Simulation summary

Crystal; Symmetry; Method; Remark; Result; measured
LaInI4; Amm2; r²SCAN+rVV10; or more; "m*e along the heaviest axis 50 m0; hole effective mass in the heaviest direction 50 m0"; -
SrHgTi2O6; R3; r²SCAN with independent particles and HSE06's gap, at 589 nm; -; "Δn at 589 nm (for hν < direct Eg) 0.110; sub-direct-gap refractive index n(589 nm) 2.51"; -
NaCa4; P63/mmc; r2SCAN; -; formation energy per atom 0.03 eV/atom; -
La2PBr2; P-3m1; r²SCAN+rVV10; -; magnetic moment per atom 0.00 μB per atom; -
PbBe2(PO4)2; P21/c; r²SCAN+rVV10; -; εs 10.4; -
Li2ZrTeO6; R3; at 0 K, r²SCAN; -; "largest clamped electro-optic coefficient 4.65 pm/V; largest product of refractive index cubed and clamped Pockels coefficient 38.4 pm/V; n³r^S/ε in the optimum orientation (ε ∥ applied field) 1.44 pm/V"; -
Re3H; P6322; r2SCAN; -; "theoretical density 20.29 g/cm³; formation energy ΔEcp relative to the most competing phases 20 meV per atom; E_coh 6.22 eV/atom; total density of states (TDOS) at EF 0.40 per eV per atom"; -
Li2Se2; P63/mmc; r2SCAN; -; mean atomic volume 19.5 A^3/atom; -
SbSeI; Pmn21; r²SCAN+rVV10; -; computed E_gap 0.74 eV; SbSeI (Pnma): band gap = 1.7 eV (single crystal, indirect)
CaGaGe; P63/mmc; r2SCAN; -; room-temperature resistivity 110.5 μΩ-cm; -
Ge2TeSe; R3m; r²SCAN with independent particles and G0W0's gap; -; "high-frequency dielectric constant ε∞ in the independent-particle approximation 26.89; difference in optical absorption threshold between polarizations 0.13 eV; theoretical maximum solar cell efficiency for a film 500 nm thick 23.1 %"; -
La2PSe; R-3m; r²SCAN+rVV10; -; "theoretical density 5.78 g/cm³; formation energy ΔEcp relative to the most competing phases -12 meV per atom; E_coh 5.80 eV/atom; total density of states (TDOS) at EF 0.39 per eV per atom"; -
VCr2AlC2; P63/mmc; r2SCAN; -; mean atomic volume 10.8 A^3/atom; -
W3Be2B2; Immm; linear response in PBEsol; -; electron-phonon mass enhancement parameter λ 0.41; -
Ho2InGe2; P4/mbm; a learned potential, quasi-harmonic to first order, on a structure that the potential relaxed and DFT didn't; -; "mean linear thermal expansivity at 300 K calculated with a machine-learned force field (MLFF) 15.6 ppm/°C; Grüneisen γ (300 K, ML potential) 1.87; αV KT (300 K, ML potential) 3.41 MPa/K; lattice thermal expansion coefficient (1/a)(da/dT) at 300 K with an ML potential 20.3 ppm/°C; linear thermal expansion coefficient along the b axis at 300 K from a machine-learned potential 20.3 ppm/°C; αc (300 K, MLIP) 6.2 ppm/°C"; -
NaCu2S2; P-3m1; r²SCAN+rVV10, from the Fermi surface; -; mean free-carrier plasma frequency ωpl 2.85 eV; -
CsCaICl2; Cmcm; r²SCAN+rVV10; -; "theoretical density 3.57 g/cm³; formation energy ΔEcp relative to the most competing phases 62 meV per atom; E_coh 3.77 eV/atom"; -
TiReRuSb; P4/nmm; r²SCAN+rVV10; -; formation energy per atom -0.34 eV/atom; -
Fe4ZnB4; Pmmn; r2SCAN; -; "shear modulus 140.5 GPa; tensile modulus 345 GPa"; -
K2NiF4-type Ba2ZrS4; -; HSE06; -; computed Eg^dir 1.53 eV; -
Ag2(NO3)Cl; Pnma; r2SCAN; -; formation energy per atom -0.40 eV/atom; -
LiBaHS; P4/nmm; r2SCAN; -; computed Eg^dir 3.52 eV; -
HfTc2Sb; Fm-3m; linear response in PBEsol; -; electron-phonon mass enhancement parameter λ 0.17; -
NaTl-type LiZn; Fd-3m; r2SCAN; -; "theoretical density 4.24 g/cm³; formation energy ΔEcp relative to the most competing phases -21 meV per atom; E_coh 1.73 eV/atom; total density of states (TDOS) at EF 0.29 per eV per atom"; -